compound	space group	system	observed	method	remark	result
CaCoGeSi2	I4mm	-	-	DFT (PBEsol)	-	N(E) within ~0.2 eV of E_F 0.373 states/eV per atom; polycrystalline shear modulus in the Voigt-Reuss-Hill approximation 44.52 GPa; modulus of elasticity (Hill average) 117.2 GPa; second-order elastic constant C11 139.2 GPa; second-order elastic constant C12 88.73 GPa; second-order elastic constant C13 78.58 GPa
GaIr3Sc2	R-3m	-	-	HISS	-	N(E) within ~0.2 eV of E_F 0.463 states/eV per atom
GaLaNY2	P4/mmm	-	-	OFR2	-	N(E) within ~0.2 eV of E_F 0.391 states/eV per atom
LuMnNO	P4/mmm	-	-	DFT (PBEsol)	not the ground state	N(E) within ~0.2 eV of E_F 0.230 states/eV per atom; average Fermi velocity 5.138 10⁵ m/s; degree of spin polarisation around E_F -7.17 %; polycrystalline shear modulus in the Voigt-Reuss-Hill approximation 111.8 GPa; modulus of elasticity (Hill average) 273.1 GPa; second-order elastic constant C11 293.1 GPa
MgZr	P-3m1	-	-	r2SCAN meta-GGA	-	N(E) within ~0.2 eV of E_F 0.630 states/eV per atom; direction-averaged ω_p 3.490 eV; Drude plasma frequency for light polarized in the basal plane 3.705 eV; Drude ħω_p (c-axis component) 3.012 eV; ρ_0λ averaged over transport directions 20.05 10⁻¹⁶ Ω m²; (ρλ)_ab 17.16 10⁻¹⁶ Ω m²
CdPd7	Fm-3m	-1.2% [110] uniaxial strain	-	HISS	-	N(E) within ~0.2 eV of E_F 0.999 states/eV per atom; total energy per atom referenced to zero strain 0.544 meV atom⁻¹; uniaxial stress (tension positive) -0.503 GPa
AgRh2Ti3	P4/mmm	-	-	TM	doubtful	N(E) within ~0.2 eV of E_F 1.036 states/eV per atom
CaAuSi	P-6m2	on the lattice of SrAuSi	-	DFT-LDA	-	N(E) within ~0.2 eV of E_F 0.480 states/eV per atom; average Fermi velocity 6.389 10⁵ m/s
hcp metallic rhodium	-	-	Rh (Fm-3m): shear modulus = 150 GPa (298 K), Young's modulus = 378 GPa	DFT-LDA	-	N(E) within ~0.2 eV of E_F 1.542 states/eV per atom; average Fermi velocity 4.305 10⁵ m/s; polycrystalline shear modulus in the Voigt-Reuss-Hill approximation 124.7 GPa; modulus of elasticity (Hill average) 330.8 GPa; second-order elastic constant C11 518.9 GPa; second-order elastic constant C12 202.7 GPa
RhTi2	I4/mmm	ε_biax = +1% in the (100) plane, all other strains zero	-	r2SCAN+D3(BJ)-ATM	-	N(E) within ~0.2 eV of E_F 0.444 states/eV per atom; average Fermi velocity 4.237 10⁵ m/s; total energy per atom referenced to zero strain 3.779 meV atom⁻¹; average of the two in-plane principal stresses (tension taken as positive) 3.935 GPa
AlV5	P4/mmm	-	-	DFT-LDA	-	N(E) within ~0.2 eV of E_F 1.022 states/eV per atom
ScZrSi2As2	P4mm	-	-	DFT (PBEsol)	-	N(E) within ~0.2 eV of E_F 0.512 states/eV per atom; polycrystalline shear modulus in the Voigt-Reuss-Hill approximation 55.76 GPa; modulus of elasticity (Hill average) 143.4 GPa; second-order elastic constant C11 185.9 GPa; second-order elastic constant C12 68.63 GPa; second-order elastic constant C13 82.18 GPa
AuTiZr	I4mm	-	-	HISS+SOC	-	N(E) within ~0.2 eV of E_F 0.261 states/eV per atom; average Fermi velocity 5.584 10⁵ m/s
Ga2AlNSb2	Imm2	-	-	r2SCAN+SOC	-	N(E) within ~0.2 eV of E_F 0.100 states/eV per atom
Pt2TaZn	Pmm2	-	-	r2SCAN-L	-	N(E) within ~0.2 eV of E_F 0.574 states/eV per atom; average Fermi velocity 4.733 10⁵ m/s
Mo6Ta	R-3m	biaxially strained by +2% in the (0001) plane	-	DFT (PBEsol)	-	N(E) within ~0.2 eV of E_F 0.533 states/eV per atom; total energy per atom referenced to zero strain 15.74 meV atom⁻¹; average of the two in-plane principal stresses (tension taken as positive) 7.879 GPa